Computed values

NiCu (P-6m2) / PBE / magnetic moment per atom 0.09 Bohr magnetons per atom
CoCu3 (Pmm2, no. 25) / vdW-DF / magnetic moment per atom 0.35 Bohr magnetons per atom